Sr2InSn2 [P4/mnc, #128] by DFT (r2SCAN) -> mean Bader effective charge QB of Sr 1.33 e, mean Bader effective charge QB of In -0.38 e, mean Bader effective charge QB of Sn -1.14 e
stannite-type Cu2HgGeTe4 by r2SCAN+rVV10 -> mean Bader effective charge QB of Cu 0.21 e, mean Bader effective charge QB of Hg 0.14 e, mean Bader effective charge QB of Ge 0.42 e, mean Bader effective charge QB of Te -0.24 e